{"compound": "TlAu2Sb", "space_group": "R-3m, No. 166", "method": "PBEsol", "energy of formation [eV per atom]": 0.02}